First-principles data

formula; symmetry; case; method; ΔE vs. the undeformed cell [meV/atom]; mean in-plane stress σ∥ (positive = tensile) [GPa]
In2SbBi; R3m; -0.8% (0001) biaxial strain; PBE+D3(BJ); 1.136; -0.628